Simulation summary

Crystal; Space group; System; Method; Result; experiment
L10 NiFe; P4/mmm; (110) surface, 8.7 Å film; DFT-PBEsol; "mean nearest-neighbour distance 2.439 Å; slab thickness d between the centres of the outermost atoms 6.961 Å; minimum interatomic distance 2.422 Å"; -
α-vanadia; Pmmn, orthorhombic; 2D sheet, 1 monolayer; r²SCAN+rVV10; conduction band minimum below the vacuum level 6.64 eV; V2O5 (Pmmn): electron affinity 6.46 eV
AlScCTe; R3m, rhombohedral; neutral Sc-site vacancy, cell size N_atoms = 28; DFT-PBEsol; "mean outward displacement of first-shell atoms from the defect site 0.671 Å; largest displacement magnitude among host-lattice atoms 0.687 Å"; -
LuAgV4O12; P-1; neutral V interstitial, 36-atom cell; DFT-PBEsol; largest displacement magnitude among host-lattice atoms 1.716 Å; -